Computed values

amorphous HfO2 layer between (001)-oriented TaN electrodes with an additional 4.8 oxygen atoms per square nanometre, Hf atom (bonded to 6 O at 1.98 to 2.60 Å; 2.7 Å from the defect's centre; 2.9 Å into the amorphous HfO2 from the electrode's outer plane) at an N vacancy (0.3 Å outside the electrode's outer plane) in a stack by r2SCAN ΔSCF (remark: atoms' shifts narrowly missed their lab check; one small model of the interface; the stack has a lower, rebuilt form; includes a wider rearrangement of the stack; atoms move off their sites; a final state screened by an electron from the metal, up to 1 eV under the poorly screened one; the oxide's binding energies are probably too high) → EB^F(Hf 4f, solid) − EB^V(Hf 4f, HfF4 gas) -8.29 eV
monoclinic HfO2(010) between W(110) electrodes with 5.6 more O per nm², Hf atom (bonded to 8 O at 2.01 to 2.36 Å; bonded to the added O; 3.1 Å into the monoclinic HfO2(010) from the electrode's outer plane) at interstitial O (1.3 Å outside the electrode's outer plane) in a stack by PBEsol ΔSCF on r2SCAN geometries (remark: atoms' shifts narrowly missed their lab check; one small model of the interface; a final state screened by an electron from the metal, up to 1 eV under the poorly screened one; the oxide's binding energies are probably too high) → EB^F(Hf 4f, solid) − EB^V(Hf 4f, HfF4 gas) -8.35 eV
TiN(001)/amorphous HfO2/TiN(001), Hf atom (bonded to 6 O at 2.01 to 2.78 Å, 1 F at 2.14 Å and 1 N at 2.73 Å; bonded to the added F; 2.8 Å into the amorphous HfO2 from the electrode's outer plane) at F on O's site (2.0 Å into the amorphous HfO2 from the electrode's outer plane) in a stack by PBEsol ΔSCF on r2SCAN geometries (remark: atoms' shifts narrowly missed their lab check; one small model of the interface; the stack has a lower, rebuilt form; a final state screened by an electron from the metal, up to 1 eV under the poorly screened one; the oxide's binding energies are probably too high) → EB^F(Hf 4f, solid) − EB^V(Hf 4f, HfF4 gas) -7.75 eV